| Crystal | Symmetry | Functional | Remark | ΔH<sub>f</sub> [eV/atom] |
|---|---|---|---|---|
| Ca2 Cu1 Rh3 | R-3m, No. 166 | r2SCAN+rVV10 | - | -0.38 |
| Co2 Ge2 Hf1 Zn1 | P-3m1, No. 164 | HSE06 | doubtful: it includes the strain energy of another functional's geometry | -0.13 |
| ordered Mg<sub>0.4</sub>Cd<sub>0.6</sub>S | Cm, No. 8 | PET-OMat-S (machine-learned potential) | - | -0.96 |
| Y2CuAl3 | P3m1 | HSE06 | - | -0.52 |
| Mo3 S7 Sn1 Te1 | P3m1, No. 156 | LDA | - | -0.69 |
| H4 Pd1 Pt1 Rb4 | Cmmm, No. 65 | PET-MAD-S 1.6 (machine-learned potential) | - | -0.30 |
| ordered ScSb<sub>0.75</sub>As<sub>0.25</sub> | Pm-3m, No. 221 | LDA | - | -1.10 |
| Ag5 Cu4 | I4/mmm, No. 139 | SG4 | - | 0.09 |
| Ni2 Pd1 Sn1 | P4/mmm, No. 123 | LDA | - | -0.31 |
| ordered In<sub>0.25</sub>Ga<sub>0.25</sub>Al<sub>0.5</sub>Sb<sub>0.5</sub>As<sub>0.5</sub> | Cm, No. 8 | PBEsol | - | -0.04 |
| LaPd5Sn2 | I4/mmm | PBEsol | - | -0.56 |
| LiBC | P-6m2 | LDA | - | -0.39 |
| GeSb2Se2Te2 | R-3m | PBEsol | - | -0.06 |
| Cs2 Se4 Sr1 Zn2 | C2/m, No. 12 | r2SCAN | - | -1.41 |
| Ni3 Sb1 Sn2 | P6/mmm, No. 191 | rSCAN | doubtful: it includes the strain energy of another functional's geometry | -0.13 |
| Ag4 C2 O1 S5 | P1, No. 1 | HSE06 | doubtful: it includes the strain energy of another functional's geometry | -0.07 |
| Cd2 Cl2 P1 | C2/m, No. 12 | WC | - | -0.70 |
| Ag2 Mg1 Sc3 | P4/mmm, No. 123 | PBEsol | - | -0.21 |
| Fe2 O4 Pb1 | Fd-3m, No. 227 | MS2 | not the ground state; doubtful: it includes the strain energy of another functional's geometry | -1.22 |
| In5GaAsP3Sb2 | P1 | HSE06 | - | -0.27 |
| Ag1 Cu1 In1 | P2<sub>1</sub>/m, No. 11 | MACE-MPA-0 (machine-learned potential) | - | 0.02 |
| Ru1 Ta1 Ti1 W1 | P4mm, No. 99 | optB88-vdW | - | -0.37 |
| In2 Se4 Sr1 | I422, No. 97 | MACE-MPA-0 (machine-learned potential) | - | -0.97 |
| Au2 Ga1 Y3 | P4/mmm, No. 123 | HSE06 | doubtful: it includes the strain energy of another functional's geometry | -0.82 |